Crystal & Symmetry & Case & Method & Remark & Result \\
\hline
Mg$_{2}$YSi$_{2}$ (magnesium yttrium silicide) & P4/mmm, #123 & neutral missing Y atom (VY), 30-atom cell, from the pure elements & LAK & doubtful: it includes the strain energy of another functional's geometry & defect formation enthalpy ΔH$_{f}$ 3.44 eV \\
Hf$_{4}$Mn intermetallic & I4/m, #87 & Ti substituting for Hf (TiHf), 1 in 20 & r²SCAN & - & density of electronic states g(E) within roughly 0.4 eV on either side of the Fermi level 0.883 states/eV per atom \\
AuCuZn$_{2}$ intermetallic & Pmmn, #59 & (100)-oriented surface, 8.8 Å film & r2SCAN+D3(BJ)-ATM & doubtful: it includes the strain energy of another functional's geometry & surface energy per unit area 1.23 J m-2 \\
Al1 Ga2 P1 Sb2 & Cm, #8 & Te substituting for Sb (TeSb), 1 in 10 & r²SCAN & - & unit cell dimension a 7.241 angstrom; cell parameter along the b axis 12.68 angstrom; lattice parameter c 4.181 angstrom; average distance from the dopant site to its 4 nearest neighbors 2.745 angstrom; volumetric strain based on volume per atom 1.322 % \\
AuCu$_{6}$Sn$_{5}$ intermetallic & P$\bar{6}$m2, #187 & neutral Au antisite on the Sn site (AuSn) (site 3 of 3), 36-atom cell & optB88-vdW & - & density of electronic states g(E) within roughly 0.4 eV on either side of the Fermi level 0.364 states/eV per atom \\
stannite-type Cu$_{2}$HgGeS$_{4}$ & - & Te substituting for Ge (TeGe), 1 in 4 & GGA-PBEsol & - & ΔE$_{sub}$ 2.25 eV \\
4H-SnS$_{2}$ & - & rhenium-for-tin substitution, 1 in 8 & r2SCAN+rVV10 & - & ΔE$_{sub}$ 1.15 eV \\
Y$_{2}$ZnAl intermetallic & Fm$\bar{3}$m, #225 & neutral missing Al atom (VAl), 32-atom cell, from the pure elements & SG4 & doubtful: it includes the strain energy of another functional's geometry & defect formation enthalpy ΔH$_{f}$ 1.89 eV \\
TaNbCo$_{4}$ intermetallic & P$\bar{6}$m2, #187 & neutral Co antisite on the Nb site (CoNb), 36-atom cell & GGA-PBEsol & - & density of electronic states g(E) within roughly 0.4 eV on either side of the Fermi level 1.387 states/eV per atom; spin polarization around the Fermi energy -11.68 %; M$_{tot}$ per cell 11.74 Bohr magnetons; largest local magnetic moment (spin contribution) 1.013 Bohr magnetons \\
Sr3BSbO3 & P63/mmc & Se substituting for Sb, 1 in 6 & HSE06 & doubtful: the k-points may have missed a band edge, or a crossing of bands & calculated energy gap between occupied and unoccupied states 0.044 eV \\
La6As2P3Se & P-1 & neutral P vacancy (site 1 of 2), 36-atom cell & optB88-vdW & - & density of electronic states g(E) within roughly 0.4 eV on either side of the Fermi level 0.318 states/eV per atom \\
Rb$_{4}$Cd$_{2}$PbSn intermetallic & Amm2, #38 & - & HSE06 & doubtful: it includes the strain energy of another functional's geometry & E$_{form}$ -0.19 eV atom⁻¹ \\
HfTiVSe$_{6}$ (hafnium titanium vanadium selenide) & Cm, #8 & 2D sheet, 2 layers & HISS & - & magnetic moment per atom 0.17 μ_B/atom \\
Sc$_{9}$Ga$_{3}$O$_{2}$ (scandium gallium oxide) & P$\bar{3}$m1, #164 & Pb substituting for Ga (PbGa) (site 2 of 2), 1 in 6 & GGA-PBEsol & - & ΔE$_{sub}$ 0.41 eV \\
CaY$_{2}$Cu$_{6}$ intermetallic & P6/mmm, #191 & neutral missing Cu atom (VCu), 27-atom cell, from the pure elements & r²SCAN & - & defect formation enthalpy ΔH$_{f}$ 0.77 eV \\
Sc5RuAu4 & P4/mmm & (110) surface, 9.3 Å film & r²SCAN & - & surface energy per unit area 1.35 J m-2 \\
Mn$_{3}$Sn$_{2}$S$_{2}$ (manganese tin sulfide) & R$\bar{3}$m, #166 & - & GGA-PBEsol & - & largest local magnetic moment (spin contribution) 1.689 Bohr magnetons \\
Zr4CO & Pnc2 & neutral O interstitial, 24-atom cell, from the pure elements & HSE06 & doubtful: it includes the strain energy of another functional's geometry & defect formation enthalpy ΔH$_{f}$ -5.26 eV \\
(110) Heusler HfNi$_{2}$Ga surface & - & 4.2 Å film & r²SCAN & - & calculated E$_{g}$ 0.00 eV \\
CdHg$_{2}$S$_{3}$ (cadmium mercury sulfide) & Cmc2$_{1}$, #36 & - & HISS+SOC & - & calculated direct gap E$_{g}$,dir 1.431 eV \\
B2 WMo & Pm$\bar{3}$m, #221 & vanadium substituting for W, 1 in 16 & r²SCAN & - & ΔE$_{sub}$ -0.57 eV \\
Y$_{5}$Co$_{2}$Si (yttrium cobalt silicide) & Fmmm, #69 & Hf substituting for Y (HfY) (5-fold site), 1 in 20 & r2SCAN-L & - & density of electronic states g(E) within roughly 0.4 eV on either side of the Fermi level 0.962 states/eV per atom \\
InGe (indium germanide) & P4/mmm, #123 & - & rSCAN & - & density of electronic states g(E) within roughly 0.4 eV on either side of the Fermi level 0.456 states/eV per atom \\
Au$_{2}$Ag$_{2}$In intermetallic & R3m, #160 & - & GGA-PBEsol & - & density of electronic states g(E) within roughly 0.4 eV on either side of the Fermi level 0.319 states/eV per atom \\
Ge2Sb4STe7 & Cm & neutral Te vacancy (site 5 of 7), 42-atom cell & MS-PBEl & - & calculated energy gap between occupied and unoccupied states 0.104 eV \\
fluorite-type PtGa2 & Fm-3m & - & r²SCAN & doubtful & density of electronic states g(E) within roughly 0.4 eV on either side of the Fermi level 0.324 states/eV per atom \\
RbNaCuP & P21/m & neutral P vacancy, 32-atom cell & vdW-DF-cx & doubtful: the moment doesn't fit the electron count, so bands are partly filled on this k-mesh & M$_{tot}$ per cell 0.866 Bohr magnetons; largest local magnetic moment (spin contribution) 0.096 Bohr magnetons \\
TaVSi (tantalum vanadium silicide) & Pnma, #62 & (001)-oriented surface, 15.7 Å film & HSE06 & - & calculated E$_{g}$ 0.00 eV \\
RhCoZnSn intermetallic & F$\bar{4}$3m, #216 & (110)-oriented surface, 4.3 Å film & GGA-PBEsol & - & vacuum work function 4.60 eV \\
ZrNbV$_{4}$ intermetallic & F$\bar{4}$3m, #216 & Mo substituting for vanadium (Mo$_{\mathrm{V}}$), 1 in 16 & r²SCAN & - & density of electronic states g(E) within roughly 0.4 eV on either side of the Fermi level 1.463 states/eV per atom \\
H6 Li2 O3 S1 & Amm2, #38 & - & r2SCAN+D3(BJ) & - & E$_{form}$ -1.18 eV atom⁻¹ \\
Ti2InN & P63/mmc & Co substituting for Ti, 1 in 16 & HSE12 & - & M$_{tot}$ per cell 3.786 Bohr magnetons; largest local magnetic moment (spin contribution) 2.005 Bohr magnetons \\